According to r2SCAN meta-GGA, Rh₅V₃ (Pbam, no. 55) has a volume of 13.5 Å³/atom.
According to r2SCAN meta-GGA, CoMn₂Y (Pnma, no. 62) has a volume of 17.6 Å³/atom.
At the r2SCAN meta-GGA level, RhLi₂GeO₆ (Pnn2, no. 34) shows a volume of 9.8 Å³/atom.
At the r2SCAN meta-GGA level, FeRuAl2 (P4/mmm) shows a volume of 13.1 Å³/atom.